According to GFN1-xTB (tight binding), Si6C in R3m (-1.5% uniaxial strain along [11-20]) has a near-Fermi-level density of states (DOS, window half-width ≈ 0.4 eV) of 0.088 states/eV per atom, a strain energy per atom of -0.053 meV per atom and an axial stress under uniaxial loading (tensile positive) of -0.307 GPa.
According to rev-vdW-DF2, TaMo3S8 in #44 (+3% (010) biaxial strain) has a near-Fermi-level density of states (DOS, window half-width ≈ 0.4 eV) of 0.275 states/eV per atom, a strain energy per atom of 24.57 meV per atom and an average of the two in-plane principal stresses (tension taken as positive) of 7.136 GPa.
According to r2SCAN, Co3Pt3Al2 in #69 (without spin polarization) has a near-Fermi-level density of states (DOS, window half-width ≈ 0.4 eV) of 1.040 states/eV per atom.
At the PBEsol level, spinel LiTi2O4 (+1.5% (001) biaxial strain) shows a near-Fermi-level density of states (DOS, window half-width ≈ 0.4 eV) of 0.335 states/eV per atom, a strain energy per atom of 2.874 meV per atom and an average of the two in-plane principal stresses (tension taken as positive) of 2.844 GPa.
According to PBEsol, CdFeSe2 in Cm (+1.5% shear strain between [001] and [010]) (remark: doubtful) has a near-Fermi-level density of states (DOS, window half-width ≈ 0.4 eV) of 0.744 states/eV per atom.
At the LDA level, trinickel boride in #62 (at p = 6 GPa) shows a near-Fermi-level density of states (DOS, window half-width ≈ 0.4 eV) of 0.801 states/eV per atom.
At the GFN1-xTB (tight binding) level, ordered SnSi2.5Ge2.5C in #160 (uniaxially strained by -1% along [0001]) shows a near-Fermi-level density of states (DOS, window half-width ≈ 0.4 eV) of 0.143 states/eV per atom.
According to LDA, Ta3TiSi8 in #21 (uniaxially strained by +1.2% along [010]) has a near-Fermi-level density of states (DOS, window half-width ≈ 0.4 eV) of 0.315 states/eV per atom.
According to PBEsol, Ti4W3IrSi8 in #6 (uniaxially strained by +1% along [010]) has a near-Fermi-level density of states (DOS, window half-width ≈ 0.4 eV) of 0.616 states/eV per atom, a strain energy per atom of 0.585 meV per atom and an axial stress under uniaxial loading (tensile positive) of 1.476 GPa.
According to PBEsol, Hf8C5 in #166 has a near-Fermi-level density of states (DOS, window half-width ≈ 0.4 eV) of 0.395 states/eV per atom.
According to LDA, NbZr3O8 in #139 (at p = 6 GPa) has a near-Fermi-level density of states (DOS, window half-width ≈ 0.4 eV) of 0.329 states/eV per atom.
According to vdW-DF2, Ni4Cu5Sn3 in #156 has a near-Fermi-level density of states (DOS, window half-width ≈ 0.4 eV) of 0.552 states/eV per atom.
At the PW91 level, LuBa2Cu3O6 in P4/mmm (+1.6% uniaxial strain along [001]) (remark: doubtful) shows a near-Fermi-level density of states (DOS, window half-width ≈ 0.4 eV) of 0.270 states/eV per atom.
According to PBE, PdAu3Sn2 in #12 (+1.5% (001) biaxial strain) has a near-Fermi-level density of states (DOS, window half-width ≈ 0.4 eV) of 0.388 states/eV per atom, a strain energy per atom of 1.452 meV per atom and an average of the two in-plane principal stresses (tension taken as positive) of 0.738 GPa.
According to optB88-vdW, Os3NiSb3As5 in #6 (-2% (001) biaxial strain) (remark: doubtful) has a near-Fermi-level density of states (DOS, window half-width ≈ 0.4 eV) of 0.266 states/eV per atom.
According to GFN1-xTB (tight binding), W2MoVS8 in Pmm2 (+2% uniaxial strain along [001]) has a near-Fermi-level density of states (DOS, window half-width ≈ 0.4 eV) of 0.442 states/eV per atom, a strain energy per atom of 3.071 meV per atom and an axial stress under uniaxial loading (tensile positive) of 2.860 GPa.
According to PBE, thallium monotelluride in #140 (-1% (100) biaxial strain) (remark: doubtful) has a near-Fermi-level density of states (DOS, window half-width ≈ 0.4 eV) of 0.234 states/eV per atom and a strain energy per atom of 0.944 meV per atom.
At the LDA level, CaLaC12 in #123 (in the SrLaC12 lattice) shows a near-Fermi-level density of states (DOS, window half-width ≈ 0.4 eV) of 0.692 states/eV per atom.
According to r2SCAN, β-Ta in P42/mnm has a near-Fermi-level density of states (DOS, window half-width ≈ 0.4 eV) of 0.790 states/eV per atom.
At the revTPSS level, Sc2Fe17C3 in R-3m shows a near-Fermi-level density of states (DOS, window half-width ≈ 0.4 eV) of 0.858 states/eV per atom, a spin polarization around the Fermi energy of -8.87 % and a max. atomic spin moment ms of 2.473 μB.
According to PBEsol, ordered GeS1.5Se0.5 in #44 has a near-Fermi-level density of states (DOS, window half-width ≈ 0.4 eV) of 0.202 states/eV per atom.
At the LDA level, Si2CGe in P3m1 (-1.5% uniaxial strain along [0001]) shows a near-Fermi-level density of states (DOS, window half-width ≈ 0.4 eV) of 0.163 states/eV per atom.
At the PBEsol level, Ta2NbN3 in P-62c shows a near-Fermi-level density of states (DOS, window half-width ≈ 0.4 eV) of 0.113 states/eV per atom, a modulus of rigidity (Hill average) of 190.6 GPa, an isotropic Young's modulus in the Voigt–Reuss–Hill (VRH) scheme of 476.8 GPa, a C11 of 545.5 GPa, a C12 of 221.5 GPa and a C13 of 164.4 GPa.
At the PBE level, PtRh2Ni3Al6 in #25 (+4.5% (100) biaxial strain) shows a near-Fermi-level density of states (DOS, window half-width ≈ 0.4 eV) of 0.405 states/eV per atom.
At the PBEsol level, WSe3 in P6/mmm shows a near-Fermi-level density of states (DOS, window half-width ≈ 0.4 eV) of 0.707 states/eV per atom, a modulus of rigidity (Hill average) of 31.39 GPa, an isotropic Young's modulus in the Voigt–Reuss–Hill (VRH) scheme of 80.53 GPa, a C11 of 127.6 GPa, a C12 of 31.83 GPa and a C13 of 18.62 GPa.
According to WC, Hf2ZrNb3N6 in #156 (+2% (0001) biaxial strain) has a near-Fermi-level density of states (DOS, window half-width ≈ 0.4 eV) of 0.389 states/eV per atom.
At the r2SCAN level, ordered Ta0.375Nb0.625N in #6 (at p = 16 GPa) shows a near-Fermi-level density of states (DOS, window half-width ≈ 0.4 eV) of 0.163 states/eV per atom.
According to PBEsol, PbSi6C7 in #160 (-1.5% (0001) biaxial strain) has a near-Fermi-level density of states (DOS, window half-width ≈ 0.4 eV) of 0.044 states/eV per atom, a strain energy per atom of 8.334 meV per atom and an average of the two in-plane principal stresses (tension taken as positive) of -7.980 GPa.
According to GFN1-xTB (tight binding), NbW2ReS8 in #25 (-2.4% biaxial strain in (010), no Poisson relaxation) (remark: doubtful: it relaxed to a cell whose proportions differ from the given one's by over 8%) has a near-Fermi-level density of states (DOS, window half-width ≈ 0.4 eV) of 0.461 states/eV per atom, a strain energy per atom of 10.71 meV per atom and an average of the two in-plane principal stresses (tension taken as positive) of -4.419 GPa.
According to PBE, Co2GeSi in P21 (-1.5% uniaxial strain along [001], other dimensions held) has a near-Fermi-level density of states (DOS, window half-width ≈ 0.4 eV) of 0.431 states/eV per atom, a strain energy per atom of 2.616 meV per atom and an axial stress under uniaxial loading (tensile positive) of -4.848 GPa.
According to r2SCAN, Ba2LaCu2TlO7 in #25 (uniaxially strained by +1% along [001]) (remark: doubtful) has a near-Fermi-level density of states (DOS, window half-width ≈ 0.4 eV) of 0.135 states/eV per atom.
At the r2SCAN level, RuCoSi4 in #166 (at p = 16 GPa) shows a near-Fermi-level density of states (DOS, window half-width ≈ 0.4 eV) of 0.332 states/eV per atom.